Pmc2₁ InGaN₂(100) [wurtzite (11-20)] on Fm3̄m Be₂C(111) by r2SCAN+rVV10 with HSE06 band edges => valence band lineup (film measured from the substrate) -1.40 eV, conduction band lineup (film measured from the substrate) -1.71 eV
tetragonal ZrZn₂Sn (P4₂/mmc) by r²SCAN => magnetization M 0.00 μ_B/atom